According to r2SCAN+rVV10, initially bare NiAl(110), after adsorbing 17.3 S per nm² (0.92 nm² cell) (remark: a rebuilt layer, which a real surface needn't reach; r2SCAN+rVV10's magnetism here may be an artefact) has a mean Bader charge before the modification (surface Al bonded to 1 S of the added atoms) of 1.88 e, a mean Bader charge after the modification (surface Al bonded to 1 S of the added atoms) of 1.92 e, a mean length of the intact back bonds to Ni before the modification (surface Al bonded to 1 S of the added atoms) of 2.475 Å and a mean length of the intact back bonds to Ni after the modification (surface Al bonded to 1 S of the added atoms) of 2.509 Å.
At the r2SCAN+rVV10 level, the clean monoclinic ZrO2(-111) surface after O-to-S exchange at 3.0 sites per nm² (surface area of 1.33 nm² per cell) shows a mean Bader charge before the modification (surface Zr bonded to 1 S of the added atoms) of 2.65 e, a mean Bader charge after the modification (surface Zr bonded to 1 S of the added atoms) of 2.58 e, a mean length of the intact back bonds to O before the modification (surface Zr bonded to 1 S of the added atoms) of 2.135 Å and a mean length of the intact back bonds to O after the modification (surface Zr bonded to 1 S of the added atoms) of 2.118 Å.
According to r2SCAN+rVV10, initially bare Si0.5Ge0.5(100), with buckled dimers (p(2×2)), after adsorbing 8.2 Br per nm² (surface area of 1.23 nm² per cell) (remark: a rebuilt layer, which a real surface needn't reach; one random arrangement of the alloy) has a mean Bader charge before the modification (surface Ge bonded to 1 Br of the added atoms) of -0.08 e, a mean Bader charge after the modification (surface Ge bonded to 1 Br of the added atoms) of 0.22 e, a mean length of the intact back bonds to Ge, Si before the modification (surface Ge bonded to 1 Br of the added atoms) of 2.491 Å and a mean length of the intact back bonds to Ge, Si after the modification (surface Ge bonded to 1 Br of the added atoms) of 2.440 Å.
At the r2SCAN+rVV10 level, the hydroxylated (0001) surface of α-quartz SiO2, initially with 9.7 geminal silanol groups nm⁻², after adsorbing 2.8 HF nm⁻² (surface area of 1.44 nm² per cell) shows a mean Bader charge before the modification (lifted surface O bonded to 1 H of the added atoms) of -1.48 e and a mean Bader charge after the modification (lifted surface O bonded to 1 H of the added atoms) of -1.21 e.
At the r2SCAN+rVV10 level, SnO2(110) (rutile, initially clean) following 1:2 O-to-Cl exchange of 0.8 O/nm² (surface area of 1.29 nm² per cell) (remark: sensitive to the slab's thickness) shows a mean Bader charge before the modification (surface Sn bonded to 1 Cl of the added atoms) of 2.55 e, a mean Bader charge after the modification (surface Sn bonded to 1 Cl of the added atoms) of 2.52 e, a mean length of the intact back bonds to O before the modification (surface Sn bonded to 1 Cl of the added atoms) of 2.081 Å and a mean length of the intact back bonds to O after the modification (surface Sn bonded to 1 Cl of the added atoms) of 2.070 Å.
At the r2SCAN+rVV10 level, a rearranged form of amorphous InGaZnO4 with OH, after replacing 3.4 OH per nm² by Br (1.16 nm² cell) (remark: a rebuilt layer, which a real surface needn't reach; one patch of a glass that a learned potential made) shows a mean Bader charge before the modification (surface In bonded to 1 Br of the added atoms) of 1.98 e, a mean Bader charge after the modification (surface In bonded to 1 Br of the added atoms) of 1.88 e, a mean length of the intact back bonds to O before the modification (surface In bonded to 1 Br of the added atoms) of 2.201 Å and a mean length of the intact back bonds to O after the modification (surface In bonded to 1 Br of the added atoms) of 2.137 Å.
At the r2SCAN+rVV10 level, initially bare Ru(0001), after adsorbing 15.9 Cl per nm² (0.76 nm² cell) (remark: a rebuilt layer, which a real surface needn't reach) shows a mean Bader charge before the modification (lifted surface Ru bonded to 6 Cl of the added atoms) of -0.06 e and a mean Bader charge after the modification (lifted surface Ru bonded to 6 Cl of the added atoms) of 1.34 e.
According to r2SCAN+rVV10, (10-10)-oriented wurtzite ZnO with 4.5 HBr/nm² adsorbed on a previously adsorbate-free surface (surface area of 1.34 nm² per cell) has a mean Bader charge before the modification (surface O bonded to 1 H of the added atoms) of -1.24 e, a mean Bader charge after the modification (surface O bonded to 1 H of the added atoms) of -1.27 e, a mean length of the intact back bonds to Zn before the modification (surface O bonded to 1 H of the added atoms) of 1.885 Å and a mean length of the intact back bonds to Zn after the modification (surface O bonded to 1 H of the added atoms) of 2.029 Å.
According to r2SCAN+rVV10, Cl-adsorbed NiSi(010) (0.9 atoms/nm² on the bare surface, Pnma setting with b shortest) (surface area of 1.13 nm² per cell) (remark: the starting surface has a lower form) has a mean Bader charge before the modification (surface Si bonded to 1 Cl of the added atoms) of 0.27 e, a mean Bader charge after the modification (surface Si bonded to 1 Cl of the added atoms) of 0.87 e, a mean length of the intact back bonds to Ni, Si before the modification (surface Si bonded to 1 Cl of the added atoms) of 2.349 Å and a mean length of the intact back bonds to Ni, Si after the modification (surface Si bonded to 1 Cl of the added atoms) of 2.396 Å.
According to r2SCAN+rVV10, hydroxyl-terminated m-HfO2 (-111), 2.3 terminal plus 2.3 bridging OH per nm², at a HF coverage of 3.1 per nm² (surface area of 1.31 nm² per cell) has a mean Bader charge before the modification (surface O bonded to 1 H of the added atoms) of -1.28 e, a mean Bader charge after the modification (surface O bonded to 1 H of the added atoms) of -1.28 e, a mean length of the intact back bonds to Hf before the modification (surface O bonded to 1 H of the added atoms) of 2.169 Å and a mean length of the intact back bonds to Hf after the modification (surface O bonded to 1 H of the added atoms) of 2.282 Å.
At the r2SCAN+rVV10 level, the reconstructed clean β-Si3N4(0001) surface after replacement of 5.3 N atoms per nm² with 3 F each (surface area of 1.50 nm² per cell) (remark: a rebuilt layer, which a real surface needn't reach) shows a mean Bader charge before the modification (lifted surface Si bonded to 3 F of the added atoms) of 3.07 e, a mean Bader charge after the modification (lifted surface Si bonded to 3 F of the added atoms) of 3.35 e, a mean length of the intact back bonds to N before the modification (lifted surface Si bonded to 3 F of the added atoms) of 1.703 Å and a mean length of the intact back bonds to N after the modification (lifted surface Si bonded to 3 F of the added atoms) of 1.738 Å.
According to r2SCAN+rVV10, OH-terminated a-Al2O3 (rearranged) after substitution of Cl for 0.9 OH per nm² (surface area of 1.11 nm² per cell) (remark: one patch of a glass that a learned potential made) has a mean Bader charge before the modification (surface Al bonded to 1 Cl of the added atoms) of 2.57 e, a mean Bader charge after the modification (surface Al bonded to 1 Cl of the added atoms) of 2.55 e, a mean length of the intact back bonds to O before the modification (surface Al bonded to 1 Cl of the added atoms) of 1.824 Å and a mean length of the intact back bonds to O after the modification (surface Al bonded to 1 Cl of the added atoms) of 1.808 Å.